bismuth telluride (space group R-3m), two-dimensional (2D) nanosheet, N = 2 layers by DFT (LDA) → conduction band minimum below the vacuum level 4.6 eV [measured: Bi2Te3 (R-3m): electron affinity 5.2 eV]
TlAlPAs (space group P3m1), (11-20) surface, 6.2 Å film by PBE+D3 → conduction band minimum below the vacuum level 4.8 eV
Pb3Sn2S4Se (space group R3m), (11-20) surface, 6.4 Å film by DFT-PBE → conduction band minimum below the vacuum level 3.8 eV
Cr3AlO4Cl4, neutral chromium vacancy (6-fold site) in a sheet, 24 atoms per supercell by DFT-HSE06 (remark: doubtful) → conduction band minimum below the vacuum level 6.6 eV
alpha-tin monosulfide (space group Pnma), (010)-oriented surface, 4.0 Å thin film by PBE+rVV10L → conduction band minimum below the vacuum level 3.8 eV [measured: SnS (Pnma): electron affinity 3.65 eV (single crystal, 300 K, XPS and IPES)]
GST (space group Cm), (010)-oriented surface, 6.0 Å thin film by DFT-PBEsol → conduction band minimum below the vacuum level 3.9 eV
w-BN (space group P63mc), (11-20) surface, 7.6 Å film by DFT-PBEsol → conduction band minimum below the vacuum level 2.8 eV [measured: BN (cubic, F-43m): electron affinity -0.3 eV]
In2GaSbAs2 (space group P3m1), (11-20)-oriented surface, 8.8 Å thin film by revPBE+D3(BJ) → conduction band minimum below the vacuum level 3.9 eV
GeSi3 (space group R3m), (11-20) surface, 15.5 Å film, hydrogen-capped by HSE06@PBE → conduction band minimum below the vacuum level 3.4 eV
GaAl4P3As2 (space group Imm2), (100)-oriented surface, 4.0 Å thin film by HSE06@PBE → conduction band minimum below the vacuum level 3.4 eV
layered hexagonal aluminum nitride, (11-20)-oriented surface, 6.6 Å thin film by DFT-PBEsol → conduction band minimum below the vacuum level 2.9 eV [measured: AlN (P63mc): electron affinity 1.9 eV]
CaCdGeP2 (space group P6_3mc), (11-20)-oriented surface, 4.0 Å thin film by DFT-PBE → conduction band minimum below the vacuum level 3.8 eV